{"compound": "Ni2 Y1 Zn4(1 0 0)", "space_group": "I4/mmm, #139", "system": "9.5 Å film", "method": "PBEsol", "DOS within ~0.2 eV of EF [states/eV per atom]": 0.561}